Bi3SbS6 (P21/m), (20-1) surface by r2SCAN meta-GGA → γ_surf 0.20 J/m²
SnCdCu₂Te₄ (I-42m) by HSE06 hybrid DFT → net spin moment 0.00 μB/atom
TaVW (Imma), (211) surface by r2SCAN meta-GGA → γ_surf 3.40 J/m²
CuNaTe (P4/nmm) by r2SCAN+rVV10 → net spin moment 0.00 μB/atom
SrGe₇N₁₀ (Pc) by HSE06 hybrid DFT → calculated band gap Eg 3.78 eV
MgDy₂Si₂ (P4/mbm) by r2SCAN meta-GGA → density ρ 6.25 g/cm3, decomposition energy ΔEd (compound minus competing phases) -53 meV atom⁻¹, density of states at the Fermi level 0.29 per eV per atom
W₅Nb (Cmmm) by r2SCAN meta-GGA → E_f -0.04 eV per atom
antifluorite Rh₂P by r2SCAN meta-GGA → calculated band gap Eg 0.00 eV [experiment: band gap 0 eV (C1, a metal, no gap)]
Cs₃P₂I₉ (P-3m1), (01-11) slab by r2SCAN+rVV10 → γ_surf 0.24 J/m²
Mn₈Si (Fmm2) by r2SCAN meta-GGA → density ρ 6.39 g/cm3, decomposition energy ΔEd (compound minus competing phases) 52 meV atom⁻¹, E_coh 3.46 eV per atom, density of states at the Fermi level 0.65 per eV per atom
LaAgC₂O₆ (Pmc2₁) by r2SCAN+rVV10 → density ρ 5.00 g/cm3, decomposition energy ΔEd (compound minus competing phases) 0 meV atom⁻¹, E_coh 5.98 eV per atom
Mn₃ReNb₂ (P6₃/mmc), (21-30) slab by r2SCAN meta-GGA → γ_surf 2.58 J/m²